formula, symmetry, theory, magnetization M [μ_B/atom]
ZnCs₃H₅, No. 140, r2SCAN+rVV10, 0.00
Ba3Al2As4, Pnma, r²SCAN, 0.00
HgBiSbS₄, No. 8, r2SCAN+rVV10, 0.00
HgF, No. 139, r2SCAN+D4, 0.00
NbCu4Cd, F-43m, r²SCAN, 0.10
RuCeC₂, No. 63, r²SCAN, 0.00
LuCu4Ag, F-43m, r²SCAN, 0.00
C15 NaPt2, Fd-3m, r²SCAN, 0.00
SnAl₂GaLa₂, No. 44, r²SCAN, 0.00
LiAg(SO4)2, P21/c, r²SCAN, 0.00
IrSrSb, No. 198, r²SCAN, 0.00
Pb₂ScLu₃Te₂, No. 156, r²SCAN, 0.00